Calculated properties

HSE06 + Boltzmann transport with a constant mean free path gives trigonal titanium oxide Ti6O (P-31c) (r2SCAN structure) (remark: the same calculation in r2SCAN missed its lab check) an ordinary Hall coefficient R_0 at 295 K in a weak field parallel to a (negative for electron-like carriers) of 6.81 ×10⁻¹⁰ m³/C, a low-field ordinary Hall coefficient R_H at 295 K for B ∥ c of -5.25 ×10⁻¹⁰ m³/C and a directional mean of the ordinary Hall coefficient for ω_cτ ≪ 1 at 295 K (R_H < 0 for electrons) of 2.79 ×10⁻¹⁰ m³/C.

TASK predicts that a Ge dangling bond (backed by two Ge and one Si) near the interface of SiO2 on relaxed Si0.25Ge0.75(001) (0.5 Å into the Si0.25Ge0.75 from interface 2) (remark: one site in one model; the same calculation in HSE06 failed its lab check on Si and SiC) has an effective U for charge state 0 of 0.92 eV.

RPBE//rev-vdW-DF2 gives the reaction SiIN(CH3)2* → N(CH3)2* + SiI* on Si-terminated C54-TiSi2(111) (remark: not checked against measurements) a ΔE_rxn (species adsorbed separately) of 0.25 eV.

rev-vdW-DF2 on r²SCAN+rVV10 geometries gives the reaction B-C + H2 → B-H + H-C of one molecule with one B-C bond in a-SiBCN (8 at.% H, Si28B24N54C8H10 supercell) (mean over 3 typical bonds) (remark: barely checked against measurements; the glass is a bond-switching model; this glass's gap and easiest reactions may be those of defects; probably about 0.2 eV too low, to judge by coupled cluster on molecules) a transition-state energy relative to the gas-phase molecule and pristine glass of 2.04 eV and an activation energy relative to the molecule's lowest-energy state next to the bond of 2.00 eV.

HSE06 on r²SCAN geometries predicts that an O atom (bonded to 1 In and 2 Ga; 2.82 Å from the defect) at interstitial H (charge +1; as a hydroxyl; nearest metals Ga at 2.3 Å, Zn at 2.6 Å, Zn at 2.7 Å, Ga at 2.9 Å and In at 3.1 Å) in low-density amorphous structure of InGaZnO4 at 5.53 grams per cubic centimetre (remark: such values missed their lab check; a learned potential made the glass) has a C_Q(¹⁷O) of 3.72 MHz.

r²SCAN-D4//ωB97X-D3(BJ) predicts that the vapor-phase oxidative addition (OA) step Ru(CH2CHCH2)2 + H2 → RuH2(CH2CHCH2)2 (remark: the same calculation in ωB97M-V missed its lab check on transition metals' reaction enthalpies) has an enthalpy of reaction at 298 K of -110.5 kJ mol⁻¹.

r²SCAN-D4//PBE0-D3(BJ) predicts that the gas-phase reaction SeH(nPr) → Se + C3H8 (remark: not checked against measurements) has a reaction enthalpy at 298 K of 160.2 kJ mol⁻¹.

PBEsol on r²SCAN geometries gives glide by [100] on the (010) slip plane of orthorhombic copper germanide Cu3Ge (Pmmn) (between atomic planes 2.08 Å apart, axes b < c < a) (remark: not checked against measurements) an unstable stacking energy, atoms relaxed laterally as well as along the fault normal of 415 mJ/m².

r²SCAN-D4//PBE0-D3(BJ) gives the gas-phase reaction Si(OMe)4 + HF → SiF(OMe)3 + MeOH (remark: not checked against measurements) a reaction enthalpy at 298 K of -38.9 kJ mol⁻¹.

B3LYP-D4/C-PCM with 12 explicit outer waters gives aqueous [WO2(C2H4O2)(OH)2(H2O)] (octahedral, singlet, ligand bound by 1 carboxyl O, protonated at carboxyl O; ligand, in any protonation state: acetate) an average W–O(carboxyl) bond length of 2.464 Å, a d_avg(W=O) of 1.751 Å, a mean W–OH bond distance of 1.923 Å, a W–water bond distance (avg.) of 2.219 Å, a total number of HBs donated to the outer solvating waters of 4 and a number of H-bonds accepted from outer-shell waters of 3.

HSE06 on r²SCAN geometries gives an O atom (bonded to 1 Ga and 3 Zn; 3.71 Å from the defect) at an O vacancy holding two H (charge +2; as one H on metal and a hydroxyl; the missing O was bonded to 2 Ga and 1 Zn; nearest metals Ga at 1.8 Å, Ga at 1.9 Å, Zn at 2.3 Å, Zn at 2.7 Å and Zn at 3.6 Å) in amorphous Ga-Zn oxide (Ga:Zn = 1:2) (remark: such values missed their lab check; a learned potential made the glass) a C_Q(¹⁷O) of 3.74 MHz.

transition-state theory on ωB97M-V//r²SCAN+rVV10 predicts that RuO4 adsorbed on a full inhibitor layer of HCOOH (bound by HCOOH + OH* → CHO2* + H2O; 4.1 per nm²) on amorphous SiO2 with 4.1 OH per nm² (1.45 nm² cell) (remark: not checked against measurements; one patch of a glass that a learned potential made; the slab has a lower form; with estimated vibrations) has an Arrhenius activation energy of molecular desorption at 250 °C of 0.57 eV, a log10 of the first-order rate constant for molecular desorption in s⁻¹ at 150 °C of 8.6, a log10 of the first-order rate constant for molecular desorption in s⁻¹ at 250 °C of 9.9 and a log10 of the first-order rate constant for molecular desorption in s⁻¹ at 350 °C of 10.8.

transition-state theory on ωB97M(2)//PBE0-D3(BJ) predicts that the gas-phase reaction Ge(dmap)2 + H2O → Ge(OH)(dmap) + Hdmap (dmap: 1-dimethylamino-2-propoxo) (remark: not checked against measurements; the barrier from the reactants' complex may be much higher) has a log10 of the pseudo-first-order rate constant in s⁻¹ at 100 Pa of co-reactant and 200 °C of -4.7, a log10 of the pseudo-first-order rate constant in s⁻¹ at 100 Pa of co-reactant and 300 °C of -3.6 and a log10 of the pseudo-first-order rate constant in s⁻¹ at 100 Pa of co-reactant and 400 °C of -2.7.

rev-vdW-DF2 predicts that Mo in place of one Nb atom 1.2 Å below the Si-terminated NbSi2(10-12) surface (remark: this method missed its lab check on pure metals) has a ΔE_sub (Mo from Mo(s), Nb to Nb(s)) of 0.32 eV and an energy of segregation from the corresponding site 4.1 Å deep to this site (negative if favorable) of -0.03 eV.

LAK + defect scattering theory predicts that off-center Co on the Zr site in orthorhombic zirconium silicide ZrSi2 (Cmcm) (remark: not checked against measurements) has a direction-averaged residual resistivity per atomic percent in the dilute limit of 82.9 μΩ cm per at.%.

RPBE ΔSCF on r²SCAN+rVV10 geometries gives a surface Al atom (bonded to 6 Ru and 3 Al, and to C and Co of the adsorbate; 0.1 Å below the adsorbate-free surface's top heavy atom) beside intact adsorbed dicobalt hexacarbonyl tert-butylacetylene on RuAl(110) (clean surface) (coverage 1.00 per nm²) (remark: its lab check passed, but had no case like this; at best metastable, as a reacted form is lower) a ΔE_B(Al 2p3/2) relative to the substrate line of 0.39 eV.

transition-state theory on ωB97M(2)//PBE0-D3(BJ) predicts that the gas-phase reaction NbEt5 + H2O → NbEt4(OH) + C2H6 (remark: not checked against measurements; the barrier from the reactants' complex may be much higher) has a log10 of the pseudo-first-order rate constant in s⁻¹ at 100 Pa of co-reactant and 200 °C of -0.6, a log10 of the pseudo-first-order rate constant in s⁻¹ at 100 Pa of co-reactant and 300 °C of -0.2 and a log10 of the pseudo-first-order rate constant in s⁻¹ at 100 Pa of co-reactant and 400 °C of 0.2.

hybrid DFT (HSE06) gives interstitial O in amorphous In-Ga-O with an In/Ga atomic ratio of 1/5 (at a site where it rests at charge 0 as a peroxide ion, with O bonded to Ga at 1.89 Å, In at 2.19 Å, and O bonded to Ga at 1.92 Å, Ga at 1.99 Å) (remark: a learned potential made the glass; not checked against measurements, and a related check on crystals missed; a single hole may be bound too weakly; one site in one model; a lower form of another sort isn't counted) a (-/0) thermodynamic transition level below the conduction band edge of 1.03 eV, a (2-/-) thermodynamic transition level below the conduction band edge of 1.93 eV, a (-/0) thermodynamic transition level above the valence band edge of 2.11 eV and a (2-/-) thermodynamic transition level above the valence band edge of 1.22 eV.

scalar-relativistic LDA predicts that an isolated neutral V–Sr atom pair (lowest electronic state found, head-on collision, by centre-of-mass energy) (remark: not checked against measurements) has a distance of closest approach r_0 at E = 1 eV of 1.908 Å, a distance of closest approach r_0 at E = 3 eV of 1.766 Å, a distance of closest approach r_0 at E = 10 eV of 1.545 Å, a distance of closest approach r_0 at E = 30 eV of 1.311 Å, a distance of closest approach r_0 at E = 100 eV of 1.041 Å and a distance of closest approach r_0 at E = 300 eV of 0.807 Å.

RPBE//rev-vdW-DF2 predicts that Rh(C5H7O2)3 adsorbed on Si-modified Rh(111) (10.2 Si adatoms per nm²) (1.57 nm² cell, acac: acetylacetonate) (remark: the same calculation in rev-vdW-DF2 missed its lab check on clean surfaces) has a chemisorption or physisorption energy (negative if bound) of 0.46 eV and a change in adsorption energy relative to the clean surface (positive = weaker binding) of -1.10 eV.

DFT (PBEsol) gives the band of the symmetric C-H stretch of CH3 bonded to C (mixed with the symmetric C-H stretch of CH2 bonded to two C; one mode per cell) at the reacting site after the step N-H* + Si(nPr)Cl3 → N-Si(nPr)Cl2* + HCl on β-Si3N4(0001) (NH2: 6.0 nm⁻², NH: 6.0 nm⁻²) (1.5 nm² cell) (remark: the product may have lower forms) a bond length averaged over the stretching bonds of 1.104 Å.

RPBE on r²SCAN geometries gives the Ta vacancy at the (0001) stacking fault in hexagonal tantalum silicide TaSi2 (P6222) (with a shift of 1/6[2-1-10]) (remark: not checked against measurements) a segregation energy at the site closest to the fault plane (negative = bound) of 0.639 eV and a minimum segregation energy among sites near the fault, negative if attractive of 0.267 eV.

transition-state theory on r²SCAN+rVV10 gives the reaction SiH3CH3(g) → SiH2CH3* + H* (dissociative adsorption) at the two atoms of one dimer (bare Si and bare Si) on clean Si(001)-2×1 with a single Sn atom immediately beneath the site (2.36 nm² cell) (remark: this method missed its lab check on barriers) a log₁₀ of the first-order rate constant for reaction from the adsorbed state, in s⁻¹, at 800 °C of 11.0 and a log₁₀ of the first-order rate constant for reaction from the adsorbed state, in s⁻¹, at 1000 °C of 11.2.

harmonic transition-state theory on RPBE//rev-vdW-DF2 predicts that the reaction Si3H8* + Cl* → SiH3SiH2SiH2* + HCl* on Ni/Si-terminated NiSi(010) (axes b < a < c) (remark: a lower minimum than the products' lies just after the saddle) has a log10(k_rev/s⁻¹) at 300 °C, per site at unit coverages of 7.9.